First-principles data

At the r2SCAN+rVV10 level, CaGaN (P4/nmm) shows a shear modulus of 60 GPa and a Young's modulus of 146 GPa.